AgLiZnTe2 (P3m1, No. 156) by r2SCAN => enthalpy of formation -0.5 eV atom⁻¹
In2Al3As3Bi2 (Imm2, No. 44) by SevenNet-0 (machine-learned potential) => compression modulus 47 GPa
Cd5S4Se (Cm, No. 8), +1.5% uniaxial strain along [010] by HSE06 => V/N 26 Å3/atom
MoS3 (Imma, No. 74), +2% biaxial strain in the (001) plane, other dimensions held by CHGNet 0.3.0 (machine-learned potential) (remark: without LO-TO splitting) => highest Γ-point phonon frequency 437 1/cm
MgNi3B (Pm-3m) by HSE06 => mean density of states in a window of roughly ±0.2 eV centred on EF 0.578 states/eV per atom
InGa3AsSb3 (Cm) by HSE06 => lowest optical phonon frequency at Γ (imaginary shown as negative) 37.69 1/cm
Pb3Cd2S2Se3 (R3m, No. 160) by LDA => V/N 24 Å3/atom
Nb2TiCN2 (I4/mmm, No. 139) by PET-OMat-S (machine-learned potential) => elastic modulus C44 106.3 GPa, Poisson's ratio (Hill) 0.262, polycrystalline longitudinal elastic wave velocity vl 8.055 km s⁻¹, transverse wave speed cT in a polycrystalline solid 4.572 km s⁻¹, Debye characteristic temperature from elastic data 682.8 K
CaCdSi (Cmcm, No. 63) by AM05 => V/N 22 Å3/atom
HfS (I41md), -1% biaxial strain in the (001) plane by MACE-MPA-0+D3(BJ) (machine-learned potential) (remark: without LO-TO splitting) => highest Γ-point phonon frequency 296 1/cm
HgCdSSe (P63mc, No. 186), on the lattice of HgZnSSe by HSE06 => theoretical bandgap 0.9 eV
Ta4CN (C2/m) by PET-OMat-S (machine-learned potential) => lowest optical phonon frequency at Γ (imaginary shown as negative) 91.46 1/cm
V3PtB4 (Pmmm, No. 47) by r2SCAN+SOC => enthalpy of formation -0.7 eV atom⁻¹
Sc3S2 (R-3m, No. 166), -1.2% uniaxial strain along [0001] by HISS => theoretical bandgap 0.0 eV
W2N (P63/mmc) by WC (remark: without LO-TO splitting) => highest Γ-point phonon frequency 575 1/cm
Cu3AsTe2Se2 (C2, No. 5), +3% uniaxial strain along [001] by SevenNet-l3i5 (machine-learned potential) => V/N 25 Å3/atom
Sc3Te2Se (P-3m1, No. 164) by vdW-DF3-opt2 => mean density of states in a window of roughly ±0.2 eV centred on EF 0.765 states/eV per atom
LiNa3I4 (I-42m, No. 121) by r2SCAN => mass density 2.934 g cm⁻³, mean distance to the closest neighbouring atom 2.895 Å, unit-cell parameter a 6.944 Å, lattice parameter c 13.70 Å, average distance between Na and its 4 nearest neighbours 3.066 Å
Al4SeS5 (P1, No. 1) by PBEsol => compression modulus 32 GPa
CuGa2AsS2 (I-4m2) by r2SCAN => lowest optical phonon frequency at Γ (imaginary shown as negative) 73.36 1/cm, average κL at room temperature 10.45 W m⁻¹ K⁻¹, 300 K lattice thermal conductivity (LTC) transverse to the c axis 11.66 W m⁻¹ K⁻¹, lattice thermal conductivity (κxx + κyy + κzz)/3 at room temperature with one isotope per element 10.53 W m⁻¹ K⁻¹
Mg3BN3 (P4/mmm, No. 123) by r2SCAN (remark: without LO-TO splitting) => highest Γ-point phonon frequency 1777 1/cm
ZrPd2Zn (I4/mmm, No. 139) by LDA => theoretical bandgap 0.0 eV
AgAlO2 (I-42d, No. 122) by rev-vdW-DF2 => theoretical lowest direct band-gap energy E_dir 0.973 eV
CsKPF6 (P3m1, No. 156) by r2SCAN (remark: doubtful: it relaxed to a cell whose proportions differ from the given one's by over 8%) => V/N 16 Å3/atom